HgTeSe2 (#12), 2D sheet, 2 monolayers | HSEsol | calculated band gap: 1.3 eV
Y6PdBi2 (P-62m) | HSE12s | calculated band gap: 0.0 eV
Nb3V3Fe2 (#69) | WC | calculated band gap: 0.0 eV
Ag3Al (#187), (11-20) surface plane, 5.8 Å thick layer | DFT-HSE06 | calculated band gap: 0.0 eV
BaSe2S (P-421m) | mTASK | calculated band gap: 2.2 eV
ditantalum silicide (#62) | HSE12s | calculated band gap: 0.0 eV [experiment: Ta2Si (I4/mcm): band gap = 0 eV (metallic, no gap)]
Mg2AgInS4 (Cm) | LMBJ | calculated band gap: 1.6 eV
Cd2Hg2SiGeSe8 (C2) | DFT (LDA) | calculated band gap: 0.8 eV
TaNbWMo (#99) | DFT-HSE06 | calculated band gap: 0.0 eV
ordered Si0.5Ge0.25Sn0.25 (#10) | DFT-HSE06 | calculated band gap: 0.3 eV
Ga2NAs (#160) | DFT-r2SCAN | calculated band gap: 0.0 eV
Ti3TaNb2Ru6 (P-3m1), (10-10) surface, 3.8 Å film | DFT-HSE06 | calculated band gap: 0.0 eV
Sc3Ir2In3 (P-62m), (10-10) surface, 6.4 Å film | HISS | calculated band gap: 0.0 eV
Cd2ZrO4 (#95) | DFT-HSE06 | calculated band gap: 3.4 eV
V5Pd7 (#12), (100) surface plane, 12.2 Å thick layer | TM | calculated band gap: 0.0 eV
Cu2GeS2Te (#44) | DFT-HSE06 | calculated band gap: 1.0 eV